LDA gives rhombohedral LAO (space group R$\bar{3}$c) (ε$_{biax}$ = +3% in the (11$\bar{2}$0) plane) a lattice strain perpendicular to the (11$\bar{2}$0) planes of -1.835 %.

PBEsol gives Ti2InC (space group P63/mmc) (+1.5% biaxial strain in the (11-20) plane) a lattice strain perpendicular to the (11$\bar{2}$0) planes of -0.609 %.

PBE gives CdS (cadmium sulphide) (space group P6$_{3}$/mmc) (ε$_{biax}$ = +1% in the (11$\bar{2}$0) plane) a lattice strain perpendicular to the (11$\bar{2}$0) planes of -1.083 %.

PBEsol predicts that PbSiGe$_{2}$ (space group P3m1) (ε$_{biax}$ = -3% in the (11$\bar{2}$0) plane) has a lattice strain perpendicular to the (11$\bar{2}$0) planes of 2.816 %.

PBE gives Al$_{3}$PAs$_{2}$ (space group P3m1) (ε$_{biax}$ = +1% in the (11$\bar{2}$0) plane) a lattice strain perpendicular to the (11$\bar{2}$0) planes of -0.561 %.

LDA predicts that GaInAsBi (space group P3m1) (ε$_{biax}$ = -1% in the (11$\bar{2}$0) plane) has a lattice strain perpendicular to the (11$\bar{2}$0) planes of 0.890 %.

LDA gives 2H delafossite copper gallium oxide (ε$_{biax}$ = -1% in the (11$\bar{2}$0) plane) a lattice strain perpendicular to the (11$\bar{2}$0) planes of 0.851 %.

PBE gives Ti$_{2}$Nb$_{3}$N$_{5}$ (space group R$\bar{3}$m) (ε$_{biax}$ = -1% in the (11$\bar{2}$0) plane) a lattice strain perpendicular to the (11$\bar{2}$0) planes of 0.806 %.

PBEsol gives ordered Sn$_{0.375}$Ge$_{0.375}$Si$_{0.25}$ (space group P3m1) (ε$_{biax}$ = -1% in the (11$\bar{2}$0) plane) a lattice strain perpendicular to the (11$\bar{2}$0) planes of 0.688 %.

PBEsol predicts that ordered Si$_{0.5}$Ge$_{0.5}$ (space group R3m) (ε$_{biax}$ = -2% in the (11$\bar{2}$0) plane) has a lattice strain perpendicular to the (11$\bar{2}$0) planes of 1.082 %.

r2SCAN gives In$_{2}$BSb$_{3}$ (space group P$\bar{3}$m1) (ε$_{biax}$ = -2% in the (11$\bar{2}$0) plane) a lattice strain perpendicular to the (11$\bar{2}$0) planes of 1.370 %.

PBE predicts that Mn$_{2}$CoNiSb$_{2}$ (space group R3m) (ε$_{biax}$ = -0.8% in the (11$\bar{2}$0) plane) has a lattice strain perpendicular to the (11$\bar{2}$0) planes of 0.683 %.